Simulation summary

According to r²SCAN, Cu substituting for Pd (12-fold site) in Pd5InGe (P4/mmm) (1 in 20) has a substitution energy of 0.37 eV.